Calculated properties

P63/mmc La(0001)/Imma Zn2SnO4(001) [spinel (100)] stack | r2SCAN+rVV10 | shortest distance across the interface: 2.29 Å | dipole potential step across the interface: -0.507 eV
Pm-3m LaZn(100)/I-4 ZnAl2Te4(100) stack | r2SCAN+rVV10 | shortest distance across the interface: 3.00 Å | dipole potential step across the interface: -1.80 eV
I4/mmm In(101)/Pnma BeAl2O4(100) stack | r2SCAN+rVV10 | shortest distance across the interface: 2.37 Å | dipole potential step across the interface: 0.471 eV
P-3m1 Sb2Te(0001)/Pm-3m Sr3BiN(110) stack | r2SCAN+rVV10 | shortest distance across the interface: 3.23 Å | dipole potential step across the interface: 2.04 eV
Pm-3m LaZn(110)/Im-3 IrSb3(110) stack | r2SCAN+rVV10 | shortest distance across the interface: 2.54 Å
P63/mmc Ti3Al(0001)/I4/mmm Ba2SnO4(001) stack | r2SCAN+rVV10 | shortest distance across the interface: 1.81 Å | dipole potential step across the interface: 2.93 eV
Im-3m W(110)/Pm-3m BaSnO3(100) stack | r2SCAN+rVV10 | shortest distance across the interface: 1.80 Å | dipole potential step across the interface: 1.09 eV
Cmc21 Al4CO4(110)/Fd-3m Si(111) stack | r2SCAN+rVV10 | shortest distance across the interface: 1.70 Å
Fm-3m Cu(110)/F-43m InP(110) stack | r2SCAN+rVV10 | shortest distance across the interface: 2.22 Å | dipole potential step across the interface: -0.158 eV
Pm-3m CoAl(110)/Pnma Ca3SiO(100) stack | r2SCAN+rVV10 | shortest distance across the interface: 2.65 Å | dipole potential step across the interface: 2.68 eV
R-3m RbLaS2(10-14)/Pn-3m Cu2O(110) stack | r2SCAN+rVV10 | shortest distance across the interface: 2.09 Å | dipole potential step across the interface: -0.763 eV
Fm-3m SrO(100)/Fd-3m C(100) stack | r2SCAN+rVV10 | shortest distance across the interface: 2.98 Å | dipole potential step across the interface: -1.10 eV